DFT results

| compound | symmetry | system | method | remark | result |
|---|---|---|---|---|---|
| CaBi6O4(PO4)4 | P-1 | (001) slab, against: InP | band alignment (HSE06, as a correction to r2SCAN) | about 1.2 eV more on a face of like energy | valence-band discontinuity ΔE_v seen by holes from InP (HSE06 hybrid functional) 1.01 eV |
| SrCu2Te2 | Pnma | - | DFT (r2SCAN) | - | magnetic moment per atom 0.00 μB/atom |
| Bi8Te3 | R-3m | - | r2SCAN+D4 | - | shear modulus μ 18 GPa; E-modulus 45 GPa |
| CuMg11Ni12O24 | C2/m | - | r2SCAN+U | - | max. atomic moment 1.65 μB; volume magnetization μ_0M 0.00 T; magnetic energy difference ΔE = E_other − E_FM (lowest-energy other order) -115 meV per magnetic atom |
| Li3Ba3CaLuHfO9 | C2221 | - | DFT (r2SCAN) | - | shear modulus μ 54 GPa; E-modulus 137 GPa |
| ReAu11Bi6Sb12Te6 | P3 | - | DFT (r2SCAN) | - | volume per atom 26.4 Å³ per atom |
| Ta6NbPdS | P4/nmm | - | rev-vdW-DF2 | - | volume per atom 17.2 Å³ per atom |
| PbSbTeSeI | Pnma | - | hybrid DFT (HSE06) | - | calculated minimum vertical gap between the valence and conduction bands 1.69 eV |